Calculated properties

Task: estimate the r²SCAN result for the (010) surface plane of Y$_{6}$Zn$_{5}$Al in Cmmm (film thickness 15.0 Å).
Answer: surface formation energy 1.15 J m-2

Task: estimate the r²SCAN result for the (110) surface of MoRh in P4/mmm (7.7 Å film).
Answer: computed band-gap energy 0.00 eV
When bulk MoRh (phase not stated) is measured, the band gap is 0 eV (a metal, no gap).

Task: estimate the HSE03 result for V substituting for Mn in MnTe2 in P-3m1 (1 in 9).
Answer: highest spin moment of any atom 4.103 μB

Task: estimate the SG4 result for a neutral In-on-Te antisite (next to 2 Bi and 4 In) in In3BiTe4 in I4/mmm (32-atom cell, from the pure elements) (remark: doubtful: it includes the strain energy of another functional's geometry).
Answer: energy of formation 0.65 eV

Q: What does HSE06 give for the (101) surface plane of WCo$_{5}$Al$_{4}$ in P4/mmm (film thickness 10.9 Å)?
A: The DOS within ~0.2 eV of E$_{F}$ is 0.256 states/eV per atom.

Task: estimate the r²SCAN result for a neutral missing Ir atom (v$_\text{Ir}$) (next to 6 Ir, 4 Sc and 4 Ti) in Sc$_{3}$TiIr$_{4}$ in P4/mmm (32-atom host supercell).
Answer: mean outward relaxation of the nearest neighbours around the defect -0.041 angstrom and max. displacement of host atoms 0.083 angstrom

Q: What does r²SCAN give for the (110) surface plane of Ni$_{4}$Si in I4/m (film thickness 11.5 Å) (remark: doubtful: the average over energy may be far from the value at the Fermi level itself, and can even change the other way)?
A: The DOS within ~0.2 eV of E$_{F}$ is 1.306 states/eV per atom.

Task: estimate the vdW-DF2 result for a Nb atom occupying a Hf lattice site (Nb$_\text{Hf}$) in Hf$_{2}$InN in P6$_{3}$/mmc (sublattice concentration 1/16).
Answer: DOS within ~0.4 eV of E$_{F}$ 0.369 states/eV per atom